DFT results

Formula	Space group	Case	Method	Remark	Result	lab value
Zr$_4$S$_2$Se$_5$Te	P3m1, #156	-	r²SCAN-L	-	density of states within about 0.4 eV of the Fermi level 0.221 states/eV per atom	-
Pt$_8$NiAg	P2/m, #10	-	HSE	-	calculated band gap 0.0 eV	-
Ga$_2$AlPAs$_2$	I$\bar{4}$m2, #119	-	LDA	without LO-TO splitting	highest zone-center phonon frequency 393 cm⁻¹	-
CoPtSe$_4$	P2/m, #10	under uniaxial strain of -1.5% in the [010] direction	r²SCAN	-	density of states within about 0.2 eV of the Fermi level 0.305 states/eV per atom	-
SrAg$_2$Se$_2$	P$\bar{3}$m1, #164	-	GGA-PBEsol	without LO-TO splitting	highest zone-center phonon frequency 166 cm⁻¹	-
WRu3Co2	P-6m2	-	HSE	doubtful	formation energy 0.1 eV per atom	-
AlB$_3$N$_4$	P$\bar{4}$3m, #215	at a pressure of 8 GPa	PET-OMat-S (machine-learned potential)	-	mean lattice thermal conductivity at 300 K 137.5 W/(m K); mean lattice thermal conductivity at 300 K with a single isotope of each element 145.4 W/(m K)	-
Hg$_5$MgS$_4$Te$_2$	P3m1, #156	-	GGA-PBEsol	without LO-TO splitting	highest zone-center phonon frequency 326 cm⁻¹	-
NaH (sodium hydride)	P6$_3$/mmc, #194	-	r²SCAN	-	lowest optical phonon at the zone centre (negative if imaginary) 115.0 cm⁻¹; mean electronic relative permittivity 2.885; long-wavelength refractive index (mean over directions) 1.699; birefringence (extraordinary less ordinary index) -0.020	NaH (B1, Fm-3m): refractive index 1.47 (at 589 nm)
Ir5Ni	P4/mmm	-	HISS	-	density of states within about 0.4 eV of the Fermi level 0.589 states/eV per atom	-
Mn2CoAl	F-43m	+3% shear strain between [110] and [001]	r²SCAN	-	lowest optical phonon at the zone centre (negative if imaginary) 155.6 cm⁻¹	-
ordered InSb$_{0.25}$P$_{0.75}$	Pm$\bar{3}$m, #221	-	r²SCAN	-	density 6.137 g/cm³; mean distance to the nearest neighbour 2.835 Å; lattice constant a 5.671 Å; mean distance from the P site to its 6 nearest neighbours 2.835 Å	-
CaCu$_4$Cd	F$\bar{4}$3m, #216	in the unit cell of CaCu$_4$In	HSE	-	density of states within about 0.2 eV of the Fermi level 0.426 states/eV per atom	-
Y$_2$RuSi$_2$	P4/mbm, #127	-	PET-OMAD-S (machine-learned potential)	-	lowest optical phonon at the zone centre (negative if imaginary) 10.46 cm⁻¹	-
Mo$_3$Rh$_2$Co	P$\bar{6}$m2, #187	-	GGA-PBEsol	-	volume 14 Å³ per atom	-
Mg$_2$Ir$_2$Al	Immm, #71	-	GGA-PBEsol	-	bulk modulus 124 GPa	-
Co$_2$NbSi$_2$	I4/mmm, #139	+2.4% (100) biaxial strain	GGA-PBEsol	-	calculated band gap 0.0 eV	-
CsTiO6Br	P312	-	GGA-PBEsol	-	lowest optical phonon at the zone centre (negative if imaginary) 50.48 cm⁻¹	-
As$_4$Se$_3$ (tetraarsenic triselenide)	R$\bar{3}$m, #166	-	rev-vdW-DF2	-	shear modulus (Hill average) 29.37 GPa; Young's modulus (Hill average) 73.12 GPa; elastic constant C11 113.1 GPa; elastic constant C12 35.22 GPa; elastic constant C13 31.98 GPa; elastic constant C33 47.08 GPa	-
Ga$_2$Al$_3$As$_4$N	R3m, #160	-	HISS	-	calculated smallest direct gap 0.501 eV	-
ordered InP$_{0.5}$As$_{0.5}$	P3m1, #156	-2.4% (0001) biaxial strain	GFN1-xTB (tight binding)	-	volume 26 Å³ per atom	-
ZrMo$_3$S$_4$Se$_2$Te$_2$	P1, #1	-	rVV10	doubtful: it relaxed to a cell whose proportions differ from the given one's by over 8%	formation energy -0.7 eV per atom	-
Ca$_3$SeC$_3$	P$\bar{6}$m2, #187	-	GGA-PBEsol	without LO-TO splitting	highest zone-center phonon frequency 1740 cm⁻¹	-
HfRuCoAl	F$\bar{4}$3m, #216	in the unit cell of HfRuIrAl	WC	-	density of states within about 0.2 eV of the Fermi level 0.124 states/eV per atom; largest spin moment on one atom 0.000 μB	-